Simulation summary

r2SCAN+rVV10 run on amorphous SiO2 with 4.1 OH groups/nm², surface O atom (bonded to H and Si, and to Zr of the adsorbate; donating an H bond to O; 1.3 Å below the adsorbate-free surface's top heavy atom; one of 2 alike) beside intact adsorbed ZrCl4, adsorbate coverage of 0.69 per nm² (remark: one small patch, and a learned potential made the glass; the surface is metastable, as it has a lower form) finished: d(O–H) = 0.97 Å, d(O–Si) = 1.66 Å, distance from surface O to the bonded Zr atom of the adsorbate = 2.38 Å, H-to-acceptor separation in the H bond donated to oxygen = 1.99 Å
r2SCAN+rVV10 run on hydroxylated α-Al2O3(0001), with 15.3 bridging OH per nm², surface O atom (bonded to H and 2 Al, and to Al of the adsorbate; donating an H bond to O; 0.2 Å above the adsorbate-free surface's top heavy atom) beside the adsorbed product of the step O-SiMe3* + Al2Me6 → O-Al2Me5* + SiMe4 (earlier: SiMe3(NMe2) binds at O-H and loses NMe2 as HNMe2), coverage 0.73 per nm² (remark: the product may have lower forms) finished: d(O–H) = 0.99 Å, shortest O–Al bond length = 1.88 Å, largest bond length d(O–Al) = 2.27 Å, distance from surface O to the bonded Al atom of the adsorbate = 1.87 Å, H-to-acceptor separation in the H bond donated to oxygen = 1.81 Å